DFT results

formula	system	functional	remark	F$_{restoring}$ on AlF$_{2}$ at t = 7.93 fs [eV/Å]	F$_{restoring}$ on AlF$_{2}$ at t = 16 fs [eV/Å]	F$_{restoring}$ on AlF$_{2}$ at t = 24.36 fs [eV/Å]	F$_{restoring}$ on AlF$_{2}$ at t = 33.17 fs [eV/Å]	F$_{restoring}$ on AlF$_{2}$ at t = 42.67 fs [eV/Å]	F$_{restoring}$ on AlF$_{2}$ at t = 55.31 fs [eV/Å]
rearranged form of amorphous Al2O3 with F, then modified (O replaced by 2 F: 0.9 per nm²)	recoil ejection of AlF2 from the surface, kick along the outward normal to the group AlF2 as a whole, which has 2 Al-O bonds to the surface and whose Al lies 1.32 Å below the highest atom, 1.11 nm² cell at 0 K, one trajectory after a recoil of 15.64 eV	r2SCAN molecular dynamics	a learned potential made the glass	3.20	3.68	3.39	3.40	3.51	3.98